Computed values

[DFT-PBEsol] O impurity in the Σ5 (001) twist GB of bcc Mo, one solute atom per 0.99 nm² (remark: the same calculation in r2SCAN missed its lab check): energy change on moving the solute from an interstitial site in bulk Mo to the most stable segregation site = -2.57 eV